We ran HSE06 (partly with r²SCAN force constants) + T-matrix on Ba on the C site in 4H-CSi (polytype 4H, C h-site, defect charge +2, spin 2S = 2) (remark: not checked against measurements; the defect's scattering is probably a little low; a charged defect's resonance can depend on the cell's size; leaves out scattering by the defect's spin or reorientation; from a small supercell, whose images affect the defect strongly) and found that its lowest resonant phonon-scattering frequency, sharp or broad, from the scattering phase shifts is 2.7 THz. When interstitial Ru in diamond cubic Si (Fd-3m) (neutral, 2 unpaired electrons) is calculated with PBEsol (partly with r²SCAN force constants) + T-matrix (remark: not checked against measurements; leaves out scattering by the defect's spin or reorientation; from a small supercell, whose images affect the defect strongly), the lowest resonant phonon-scattering frequency, sharp or broad, from the scattering phase shifts is 4.4 THz. When B on Zr's site in monoclinic ZrO2 (P21/c) (charge -1, B relaxed off the site, like an interstitial beside a vacancy) is calculated with PBEsol (partly with r²SCAN force constants) + T-matrix (remark: not checked against measurements; the defect's scattering is probably a little low; a charged defect's resonance can depend on the cell's size; the host's anharmonic force constants fit less well than usual), the lowest resonant phonon-scattering frequency, sharp or broad, from the scattering phase shifts is 5.7 THz. When Be on the Ga site in β-Ga2O3 (Ga_tet site, +1 charge state) is calculated with r²SCAN + T-matrix (remark: not checked against measurements; the defect's scattering is probably a little low; a charged defect's resonance can depend on the cell's size), the lowest resonant phonon-scattering frequency, sharp or broad, from the scattering phase shifts is 2.8 THz.